Simulation summary

V_O + H near the interface of a-Al₂O₃ on a-InGaZnO₄, depth in a-Al₂O₃ = 5.1 Å, relative to interface 2 by HSE06 (remark: one site in one model; shallow levels aren't counted; the passivant doesn't stay bonded at the defect; includes a wider rearrangement of the stack; its depth differs with its charge) -> stable charge across the gap of amorphous InGaZnO4 3 e
(C_O + F) near the a-SiO₂/a-InGaZnO₄ interface (model 2), depth in a-InGaZnO₄ = 4.0 Å, relative to interface 1 by r²SCAN (remark: one site in one model; shallow levels aren't counted; includes a wider rearrangement of the stack) -> stable charge across the gap of amorphous InGaZnO4 3 e
V_O near the a-HfO₂/a-InGaZnO₄ interface, a-HfO₂ side, 4.4 Å from interface 2, site with 3 Hf nearest neighbors by HSE06 (remark: one site in one model; shallow levels aren't counted; a lower structure may be missing) -> stable charge across the gap of amorphous InGaZnO4 2 e